Within HSE06-D3(BJ)//r2SCAN+rVV10 with a CCSD(T) cluster correction, the etch step (*Si)2(*SiCl)Si• + CH3Cl(g) → (*Si)2(*SiCl)SiCl + CH3(g) (the dangling bond taking Cl from CH3Cl) on Si(100)-(2×1), with one Cl on each dimer atom (1.18 nm² cell) (remark: this method missed its lab check on barriers; semilocal DFT tends to lower or remove radicals' barriers) is found to have an activation energy from the adsorbed state of 0.51 eV, a ΔETS (relative to the separated reactants) of 0.24 eV, a transition-state energy relative to the adsorbed products of 0.84 eV and an overall barrier including desorption (largest rise from any state to a later one) of 0.51 eV. Within r2SCAN+rVV10, the reaction O-Hf(C5H5)(NMe2)2* + NH3 → O-Hf(NH2)(NMe2)2* + CpH (co-reactant's ligand exchange; following O-H* + HfCp(NMe2)3 → O-Hf(C5H5)(NMe2)2* + HNMe2; the grafted Hf is bonded to one O of the surface) on α-cristobalite SiO2(101) with 4.9 single silanols per nm² (1.63 nm² cell) (remark: this method missed its lab check on barriers; a barrierless path may exist; a higher saddle may lie on the way) is found to have an activation energy from the adsorbed state of 1.57 eV, an energy of the transition state above the separated reactants of 0.83 eV, an energy barrier of the reverse surface reaction, from adsorbed products of 0.38 eV and an overall energy barrier including desorption (largest rise from any state to a later one) of 1.71 eV. The reaction Ru(EtCp)(NC4H4) → Ru(EtCp)* + NC4H4* (Ru(EtCp)(NC4H4) = (ethylcyclopentadienyl)(pyrrolyl)ruthenium) on clean tungsten (110) surface (supercell area of 1.13 nm²) was studied in rev-vdW-DF2//r2SCAN+rVV10 (remark: r2SCAN+rVV10 missed its lab check on barriers; a higher saddle may lie on the way; crowded by its periodic images; the adsorbed molecule has a nearly broken bond), where its activation barrier from the adsorbed state equals 1.22 eV. Within HSE06-D3(BJ)//r2SCAN+rVV10, the reaction Cl* + H* → HCl(g) (recombinative desorption) at neighbouring atoms of two dimers in one row (Si-Cl and Si-H) on (2×1)-reconstructed Si(001) with one substitutional C opposite the first atom in the same dimer and H coverage outside the active site (surface supercell of 2.36 nm²) (remark: r2SCAN+rVV10 missed its lab check on barriers; a state with two lone dangling bonds may have a lower, spin-polarized form; the saddle may be that of another motion) is found to have an activation energy of 3.18 eV, an energy barrier of the reverse surface reaction, from adsorbed products of 0.07 eV and an overall energy barrier including desorption (largest rise from any state to a later one) of 3.32 eV. Within RPBE//r2SCAN+rVV10, the reaction C2H5* + H* → C2H6(g) (recombinative desorption) at two neighbouring top atoms (Ga-C2H5 and Ga-H) on GaN(0001) with co-adsorbed H on surrounding sites (θ(H) = 3/4, in-plane cell area 1.05 nm²) (remark: r2SCAN+rVV10 missed its lab check on barriers) is found to have an activation energy of 2.21 eV and an energy barrier of the reverse surface reaction, from adsorbed products of 0.72 eV. Within optB88-vdW//r2SCAN+rVV10, the reaction Mo(PhEt)2 → Mo(PhEt)* + PhEt (Mo(PhEt)2 = bis(ethylbenzene)molybdenum) at a full inhibitor layer of butanal (bound by butanal → C4H8O*; 0.9 per nm²) on amorphous Si3N4 with 4.3 NH2 and 4.3 NH per 100 Å² of surface (supercell area of 1.16 nm²) (remark: not checked against measurements; crowded by its periodic images; from a constrained structure, not a true saddle; its edge-sharing tetrahedra may be unusually reactive; one patch of a glass that a learned potential made; the slab has a lower form) is found to have an activation barrier from the adsorbed state of 1.41 eV. Within ωB97M-V//r2SCAN+rVV10, the reaction B2H6(g) → BH3* + BH3(g) (dissociative adsorption) at the two atoms of one dimer (bare Ge and bare Ge) on otherwise H-passivated Si(001)-2×1 surface (surface supercell of 2.36 nm²) (remark: r2SCAN+rVV10 missed its lab check on barriers; the products lie above the transition state; the saddle covers only part of the step) is found to have an activation energy from the adsorbed state of 0.64 eV, an energy of the transition state above the separated reactants of 0.22 eV and an overall energy barrier including desorption (largest rise from any state to a later one) of 0.80 eV. Within rev-vdW-DF2//r2SCAN+rVV10, the reaction GeH4(g) → GeH3* + H* (dissociative adsorption) at the two atoms of one dimer (bare Ge and bare Ge) on clean 2×1 surface of pseudomorphic Si0.75Ge0.25(001) with the Si in-plane lattice parameter (in-plane strain −1.0%) (surface supercell of 2.36 nm²) (remark: r2SCAN+rVV10 missed its lab check on barriers; one random arrangement of the alloy) is found to have an activation energy from the adsorbed state of 0.71 eV, an energy of the transition state above the separated reactants of 0.36 eV, a reverse barrier of 1.76 eV and a ΔE‡_overall, largest rise from any state to a subsequent one of 0.71 eV.